{"compound": "yttrium hafnium antimonide (YHfSb)", "space_group": "P4/nmm", "system": "neutral hafnium monovacancy, 24-atom cell", "method": "DFT-PBEsol", "D(E) averaged from about 0.4 eV below to about 0.4 eV above EF [states/eV per atom]": 0.791}
{"compound": "HfTi₃Ge₂Si₆", "space_group": "C2", "system": "aluminum at the germanium position (10-fold site), 1 in 6", "method": "HISS", "D(E) averaged from about 0.4 eV below to about 0.4 eV above EF [states/eV per atom]": 0.278}
{"compound": "intermetallic YbHg₂", "space_group": "P6/mmm", "system": "tantalum at the ytterbium position, 1 in 12", "method": "DFT-r2SCAN", "remark": "doubtful: the average over energy may be far from the value at the Fermi level itself, and can even change the other way", "D(E) averaged from about 0.4 eV below to about 0.4 eV above EF [states/eV per atom]": 3.556}
{"compound": "intermetallic MgAg₆Bi", "space_group": "P6̄m2", "system": "indium at the magnesium position, 1 in 6", "method": "BEEF-vdW", "D(E) averaged from about 0.4 eV below to about 0.4 eV above EF [states/eV per atom]": 0.323}
{"compound": "intermetallic Y₂Ir₃Rh", "space_group": "R3̄m", "method": "DFT-PBEsol", "D(E) averaged from about 0.4 eV below to about 0.4 eV above EF [states/eV per atom]": 0.722, "G_VRH [GPa]": 89.90, "Young's modulus (Voigt–Reuss–Hill average) [GPa]": 235.6, "C11 [GPa]": 342.7, "C12 [GPa]": 158.9, "C13 [GPa]": 129.2}
{"compound": "InGa₅N₅Sb", "space_group": "P3m1", "system": "neutral gallium monovacancy (site 3 of 5), 36-atom cell", "method": "r2SCAN+SOC", "D(E) averaged from about 0.4 eV below to about 0.4 eV above EF [states/eV per atom]": 0.287}
{"compound": "tantalum boride (Ta₃B₄)", "space_group": "Immm", "method": "N12", "D(E) averaged from about 0.4 eV below to about 0.4 eV above EF [states/eV per atom]": 0.280}
{"compound": "intermetallic FeNi₃", "space_group": "Fmmm", "expt.": "FeNi3 (Cu3Au type, Pm-3m): ordered moment 2.99 μB (for Fe, ordered state)", "method": "DFT-r2SCAN", "D(E) averaged from about 0.4 eV below to about 0.4 eV above EF [states/eV per atom]": 0.630, "spin polarization near the Fermi level [%]": -57.97, "maximum local spin moment [μ_B]": 3.169}
{"compound": "tantalum ruthenium selenide (Ta₃RuSe₈)", "space_group": "Cm", "system": "arsenic at the selenium position (site 2 of 4), 1 in 16", "method": "DFT-r2SCAN", "D(E) averaged from about 0.4 eV below to about 0.4 eV above EF [states/eV per atom]": 0.409}
{"compound": "Ti2Sn", "space_group": "P63/mmc", "system": "Al substituting for Sn, 1 in 12", "method": "DFT-HSE06", "remark": "doubtful: the average over energy may be far from the value at the Fermi level itself, and can even change the other way", "D(E) averaged from about 0.4 eV below to about 0.4 eV above EF [states/eV per atom]": 0.441}
{"compound": "intermetallic Zr₂V₃Mn", "space_group": "R3̄m", "method": "mTASK", "D(E) averaged from about 0.4 eV below to about 0.4 eV above EF [states/eV per atom]": 0.959}
{"compound": "tantalum niobium carbide (Ta₃Nb₄C₇)", "space_group": "R3̄m", "system": "titanium at the tantalum position (site 2 of 2), 11.1% Ti", "method": "DFT-r2SCAN", "D(E) averaged from about 0.4 eV below to about 0.4 eV above EF [states/eV per atom]": 0.326}
{"compound": "intermetallic Ru₅Rh₂Al₇", "space_group": "P2/m", "system": "copper at the rhodium position, 1 in 4", "method": "v2-sregTM", "D(E) averaged from about 0.4 eV below to about 0.4 eV above EF [states/eV per atom]": 0.544}
{"compound": "HfTiNi2Ge4", "space_group": "P4mm", "system": "Ta substituting for Hf, 1 in 4", "method": "HISS", "D(E) averaged from about 0.4 eV below to about 0.4 eV above EF [states/eV per atom]": 0.451}
{"compound": "intermetallic ScTi₂Ir₉", "space_group": "P4/mmm", "system": "silver at the iridium position (site 1 of 4), 11.1% Ag", "method": "BLYP", "D(E) averaged from about 0.4 eV below to about 0.4 eV above EF [states/eV per atom]": 0.785}
{"compound": "Ga2Al2N3As", "space_group": "P1", "system": "Ge substituting for As (next to 1 Al and 3 Ga), 1 in 4", "method": "r2SCAN+D3(BJ)-ATM", "D(E) averaged from about 0.4 eV below to about 0.4 eV above EF [states/eV per atom]": 0.044}
{"compound": "WC-type ZrTe", "system": "lead at the zirconium position, 1 in 18", "method": "r2SCAN+SOC", "D(E) averaged from about 0.4 eV below to about 0.4 eV above EF [states/eV per atom]": 0.320}
{"compound": "delta-Pd₂Al₃", "method": "r2SCAN+rVV10", "D(E) averaged from about 0.4 eV below to about 0.4 eV above EF [states/eV per atom]": 0.218}
{"compound": "intermetallic MgHf₂Zr", "space_group": "P4mm", "system": "calcium at the magnesium position, 1 in 9", "method": "TM", "D(E) averaged from about 0.4 eV below to about 0.4 eV above EF [states/eV per atom]": 0.949}
{"compound": "Ti4H3F5", "space_group": "P-43m", "method": "DFT (LDA)", "D(E) averaged from about 0.4 eV below to about 0.4 eV above EF [states/eV per atom]": 0.630}
{"compound": "intermetallic Fe₂Co₃Pd", "space_group": "P3m1", "method": "DFT-r2SCAN", "D(E) averaged from about 0.4 eV below to about 0.4 eV above EF [states/eV per atom]": 0.891, "spin polarization near the Fermi level [%]": -69.73, "maximum local spin moment [μ_B]": 2.857}
{"compound": "intermetallic Ca₂LaIn₉", "space_group": "P4/mmm", "method": "r2SCAN+SOC", "D(E) averaged from about 0.4 eV below to about 0.4 eV above EF [states/eV per atom]": 0.473}
{"compound": "intermetallic Ta₅MoPt₁₀", "space_group": "Immm", "method": "DFT-HSE06", "D(E) averaged from about 0.4 eV below to about 0.4 eV above EF [states/eV per atom]": 0.429, "enthalpy of mixing ΔH_mix from the Cmmm end members Mo₃Pt₅ and Ta₃Pt₅ [meV per atom]": -73.17}
{"compound": "intermetallic V₄Al₅", "space_group": "I4/mmm", "system": "tungsten at the vanadium position, 1 in 12", "method": "DFT-PBEsol", "D(E) averaged from about 0.4 eV below to about 0.4 eV above EF [states/eV per atom]": 0.733}
{"compound": "Hf₅TiC₃N₃", "space_group": "P3m1", "method": "HISS", "D(E) averaged from about 0.4 eV below to about 0.4 eV above EF [states/eV per atom]": 0.194}
{"compound": "Pt4CuSe8", "space_group": "R-3m", "system": "P substituting for Se (3-fold site), 1 in 16", "method": "HSE03", "D(E) averaged from about 0.4 eV below to about 0.4 eV above EF [states/eV per atom]": 0.189}
{"compound": "intermetallic Ta₃Ru", "space_group": "Pm3̄n", "method": "vdW-DF3-opt1", "D(E) averaged from about 0.4 eV below to about 0.4 eV above EF [states/eV per atom]": 0.644}
{"compound": "intermetallic In₉Sn₂Bi", "space_group": "P4/mmm", "system": "neutral tin on the indium site (site 3 of 4), 24-atom cell", "method": "DFT (LDA)", "D(E) averaged from about 0.4 eV below to about 0.4 eV above EF [states/eV per atom]": 0.507}
{"compound": "vanadium aluminum carbide (V₃AlC₂)", "space_group": "P6₃/mmc", "system": "neutral hydrogen interstitial, 48-atom cell", "method": "MS-B86bl", "D(E) averaged from about 0.4 eV below to about 0.4 eV above EF [states/eV per atom]": 0.484}
{"compound": "intermetallic Ti₆Co₅Cu", "space_group": "Immm", "method": "vdW-DF2", "D(E) averaged from about 0.4 eV below to about 0.4 eV above EF [states/eV per atom]": 1.184, "spin polarization near the Fermi level [%]": 16.00, "maximum local spin moment [μ_B]": 0.806}
{"compound": "ruthenium iridium oxide (RuIrO₄)", "space_group": "I4₁md", "method": "r2SCAN+D3(BJ)", "D(E) averaged from about 0.4 eV below to about 0.4 eV above EF [states/eV per atom]": 0.453}
{"compound": "hafnium zirconium titanium nitride (HfZr₄TiN₆)", "space_group": "Pm", "system": "neutral nitrogen monovacancy (next to 2 Hf, 1 Ti and 3 Zr), 24-atom cell", "method": "DFT-PBEsol", "D(E) averaged from about 0.4 eV below to about 0.4 eV above EF [states/eV per atom]": 0.354}